DFT results

* Hf₂PdZn in #123: r2SCAN meta-GGA spectral width of the indefinite-permittivity range 0.00 eV, average imaginary part of the interband relative permittivity (800–2500 nm) 34
* Pd₂Sc₅ in #72: r2SCAN meta-GGA spectral width of the indefinite-permittivity range 0.00 eV, average imaginary part of the interband relative permittivity (800–2500 nm) 32
* Mg3Ag2Zn2Ga4 in P-3m1: r2SCAN meta-GGA spectral width of the indefinite-permittivity range 0.00 eV, average imaginary part of the interband relative permittivity (800–2500 nm) 45
* Au₂La₅Pd₅ in #12: r2SCAN meta-GGA spectral width of the indefinite-permittivity range 0.00 eV, average imaginary part of the interband relative permittivity (800–2500 nm) 33
* BaZn₄ in #139: r2SCAN meta-GGA spectral width of the indefinite-permittivity range 0.00 eV, average imaginary part of the interband relative permittivity (800–2500 nm) 34
* ScZn2Al in P4/mmm: r2SCAN meta-GGA spectral width of the indefinite-permittivity range 0.00 eV, average imaginary part of the interband relative permittivity (800–2500 nm) 24
* Ba₂Bi₄PdRh₃ in #115: r²SCAN+rVV10 spectral width of the indefinite-permittivity range 0.00 eV, average imaginary part of the interband relative permittivity (800–2500 nm) 33
* In₃Mg₂Sr in #63: r2SCAN meta-GGA spectral width of the indefinite-permittivity range 0.00 eV, average imaginary part of the interband relative permittivity (800–2500 nm) 44
* Ca2Ni in C2/m: r²SCAN+rVV10 spectral width of the indefinite-permittivity range 0.00 eV, average imaginary part of the interband relative permittivity (800–2500 nm) 31
* Ge₂Pd₈Se in #12: r2SCAN meta-GGA spectral width of the indefinite-permittivity range 0.00 eV, average imaginary part of the interband relative permittivity (800–2500 nm) 34
* InSn₃ in #11: r2SCAN meta-GGA spectral width of the indefinite-permittivity range 0.00 eV, average imaginary part of the interband relative permittivity (800–2500 nm) 86
* CsO₆PtU in #74: r2SCAN meta-GGA spectral width of the indefinite-permittivity range 0.20 eV, average imaginary part of the interband relative permittivity (800–2500 nm) 2.1
* ScCu3 in Pmmn: r2SCAN meta-GGA spectral width of the indefinite-permittivity range 0.00 eV, average imaginary part of the interband relative permittivity (800–2500 nm) 31
* Ir2Cu3Zn4 in C2/m: r2SCAN meta-GGA spectral width of the indefinite-permittivity range 0.00 eV, average imaginary part of the interband relative permittivity (800–2500 nm) 41
* SnTe2 in I4/mmm: r²SCAN+rVV10 spectral width of the indefinite-permittivity range 0.57 eV, average imaginary part of the interband relative permittivity (800–2500 nm) 17
* Cu₂Zr₃ in #139: r2SCAN meta-GGA spectral width of the indefinite-permittivity range 0.00 eV, average imaginary part of the interband relative permittivity (800–2500 nm) 40
* Mg₂Sc in #63: r2SCAN meta-GGA spectral width of the indefinite-permittivity range 0.00 eV, average imaginary part of the interband relative permittivity (800–2500 nm) 40
* CuIn₃Sc₅ in #193: r2SCAN meta-GGA spectral width of the indefinite-permittivity range 0.00 eV, average imaginary part of the interband relative permittivity (800–2500 nm) 38
* Al₁₄GaMg in #38: r2SCAN meta-GGA spectral width of the indefinite-permittivity range 0.00 eV, average imaginary part of the interband relative permittivity (800–2500 nm) 99
* FeTa₃Zr₂ in #194: r2SCAN meta-GGA spectral width of the indefinite-permittivity range 0.00 eV, average imaginary part of the interband relative permittivity (800–2500 nm) 51
* Sc2Mg2Tc in I4/mmm: r2SCAN meta-GGA spectral width of the indefinite-permittivity range 0.00 eV, average imaginary part of the interband relative permittivity (800–2500 nm) 38
* CInLa₂Ru in #123: r2SCAN meta-GGA spectral width of the indefinite-permittivity range 0.00 eV, average imaginary part of the interband relative permittivity (800–2500 nm) 31
* ordered Hf₀.₅Zr₀.₅Pd in #26: r2SCAN meta-GGA spectral width of the indefinite-permittivity range 0.00 eV, average imaginary part of the interband relative permittivity (800–2500 nm) 38
* GeSi₂Ti₆ in #189: r2SCAN meta-GGA spectral width of the indefinite-permittivity range 0.00 eV, average imaginary part of the interband relative permittivity (800–2500 nm) 33